Simulation summary

Task: estimate the r²SCAN result for CuBe2GaSe4 (I-42m) (at 600 K).
Answer: κL ∥ a (within one 100 nm grain) 4.6 W/m·K, lattice thermal conductivity along the b axis within a single 100 nm grain 4.6 W/m·K and κL ∥ c (within one 100 nm grain) 3.3 W/m·K

Q: What does r²SCAN give for Li₂U₃O₇(PO₄)₂ (I4₁/amd)?
A: The single-axis rms displacement u_rms (Li, 0 K) is 0.094 angstrom, the single-axis rms displacement u_rms (U, 0 K) is 0.029 angstrom, the single-axis rms displacement u_rms (P, 0 K) is 0.041 angstrom and the single-axis rms displacement u_rms (O, 0 K) is 0.066 angstrom.

Task: estimate the r2SCAN + SOC result for conduction-band electrons in BaPd(PO₄)₂ (C2/m) (remark: The undoped crystal's own electrons and holes change the coefficient by 10 μV/K or more up to 10¹⁸ per cm³ at 900 K, and the second set's often at heavier doping and lower temperature too. Those values hang on the gap, and on giving electrons and holes the same relaxation time. r2SCAN usually makes a gap too narrow. HSE06 gives these bands a gap of 2.62 eV).
Answer: maximum PF/τ at 300 K 18 ×10¹⁰ W/(m K² s), maximum PF/τ at 600 K 30 ×10¹⁰ W/(m K² s) and maximum PF/τ at 900 K 35 ×10¹⁰ W/(m K² s)

Task: estimate the r2SCAN+U result for VO₂ (vanadium dioxide) (C2/c).
Answer: V phonon band center 343 1/cm and O phonon band center 446 1/cm